Crystal & Space group & System & Functional & Electronic density of states near the Fermi level (within about 0.4 eV) [states/eV per atom] \\
\hline
tetragonal CeNi$_{9}$Si$_{2}$ & I4$_{1}$/amd & Co$_{\mathrm{Ni}}$ (12-fold site), 1 in 18 & r²SCAN & 1.077 \\
Y₄SiSbTe₂ & P2/m & P substitutional on Te (site 2 of 2), 25% P & HSE06 & 0.165 \\
monoclinic Pt$_{7}$Ag$_{5}$ & P2/m & V$_{\mathrm{Pt}}^{×}$ (next to 7 Ag and 5 Pt), 24-atom cell & r2SCAN-L & 0.811 \\
Zr2ZnN & R-3m & Sn substituting for Zr, 1 in 14 & HSE06 & 0.352 \\